First-principles data

We ran r2SCAN0 on Sc2YAlSi4O14 (C2) and found that its calculated band gap Eg is 7.4 eV. We ran HSE06@PBE on CdAs2 (I4122) and found that its calculated band gap Eg is 0.9 eV. In the lab, it shows a band gap of 1.0 eV (tetragonal). When ordered Sn0.5Ge0.5Sb2Te4 (C2/m) is calculated with HSE06@PBE (remark: doubtful: the step to a band edge, which was taken from another method's bands, may not hold here), the calculated band gap Eg is 0.3 eV. We ran GGA-PBE on the (10-10) surface plane of LiTlGe (P63mc) (15.6 Å film) and found that its calculated band gap Eg is 0.0 eV.